Compound; Symmetry; Case; Theory; Remark; Ea of Hf net-transport diffusivity (not tracer) at 300 °C, ⊥ c [eV]; log10[D_Hf (cm² s⁻¹)] for net mass transport, not tracer diffusion, at 100 °C, ⊥ c; log10[D_Hf (cm² s⁻¹)] for net mass transport, not tracer diffusion, at 300 °C, ⊥ c; log10[D_Hf (cm² s⁻¹)] for net mass transport, not tracer diffusion, at 400 °C, ⊥ c; Basal-plane Arrhenius prefactor of the net-transport diffusivity of Hf, not tracer [cm²/s]; Activation volume for net-transport (non-tracer) diffusion of Hf in the basal plane [atomic volumes]
Al3Hf; I4/mmm; stoichiometric crystal, D022 structure; r²SCAN + transition-state theory with r²SCAN vibrations; "this method missed its lab check on diffusion in compounds; a lower path may exist"; 3.33; -48.0; -32.3; -27.9; 0.001; 0.39